DFT results

formula  space group  functional  volume [Å³/atom]
KCuPuCl<sub>6</sub>  P-1  r²SCAN+U+rVV10  28
BaSnSb<sub>2</sub>  I4/mcm  r²SCAN+rVV10  33
Y<sub>5</sub>CTe<sub>4</sub>  I4  r²SCAN+rVV10  27
Ca<sub>2</sub>Rh  I4/mmm  r²SCAN+rVV10  26
Mg<sub>8</sub>Ir<sub>2</sub>Sn  Immm  DFT (r2SCAN)  19
Li<sub>3</sub>Sc<sub>2</sub>PuSe<sub>6</sub>  C2/m  DFT (r2SCAN)  22
La<sub>2</sub>FeSi<sub>2</sub>  C2/m  DFT (r2SCAN)  23
La2PtAl6Si4  R-3m  DFT (r2SCAN)  21